{"compound": "wurtzite Al0.67Sc0.33N(0001) capacitor with shorted VN(001) electrodes", "system": "tFE = 8 cation layers, ordered alloy (minority-cation zigzag chains), B1-VN strained to match the FE, single domain, abrupt electrode/FE interfaces", "method": "r2SCAN+rVV10", "remark": "not checked against measurements; sensitive to spin", "electric displacement field in the film's middle [μC/cm²]": 97.3}